Calculated properties

compound; symmetry; system; functional; remark; mean electron effective mass [electron masses]
Sr8N4O; F-43m; -; DFT-r2SCAN; -; 0.77
orthorhombic copper metagermanate; Pmma; isolated sheet, 1 layer; rVV10; "not the ground state; doubtful: the gap is so narrow that the bands may be inverted"; 3.18
ScIn2N3; Immm; -; SCAN+rVV10; -; 0.15
Rb3TlLa2In2O8; C2/m; -; DFT-r2SCAN; doubtful; 0.35
Sn8Te5S3; Cm; -; rev-vdW-DF2; -; 0.18
FrMnBr3; P6_3/mmc; -; HSE12s; not the ground state; 0.29
RbNaLiAsCl6; R3; -; DFT-HSE06; -; 1.24
Mg3HgSe4; P-43m; -; DFT-r2SCAN; -; 0.17